hexagonal RbCd(CO$_{3}$)F (P$\bar{6}$c2, #188) (gap: HSE06, wavelength: 589, thickness: 500) was studied in r²SCAN, where its computed E$_{P}$ at the smallest direct gap equals 0.00 eV.